DFT results

| crystal | case | functional | remark | XPS binding-energy shift of Ta 4f from the same atom's defect-free value [eV] |
|---|---|---|---|---|
| amorphous Al₂O₃ layer between (001)-oriented TaN electrodes with an additional 4.8 oxygen atoms per square nanometre | Ta atom (bonded to 5 N at 2.04 to 2.31 Å; 2.0 Å from the defect's centre; in the electrode's outer plane) at an O vacancy (2.0 Å into the amorphous Al2O3 from the electrode's outer plane) in a stack | r²SCAN ΔSCF | atoms' shifts narrowly missed their lab check; one small model of the interface; the stack has a lower, rebuilt form; a lower structure may be missing | -0.73 |